| formula | case | functional | remark | E_seg,min (from a substitutional site in bulk CuAl₂, negative if bound) [eV] |
|---|---|---|---|---|
| CuAl₂ (θ phase) (211) twin boundary with Mn on Cu sites | one segregated atom for every 0.74 nm² of boundary | PBEsol | not checked against measurements | -0.21 |